DFT results

With PBE0, we obtain for Tl4NiPtBr8 (space group I4/mmm) (remark: doubtful: it includes the strain energy of another functional's geometry) a mixing enthalpy with respect to P4/mmm Tl$_2$PtBr$_4$ and P4/mmm Tl$_2$NiBr$_4$ of -0.889 meV per atom.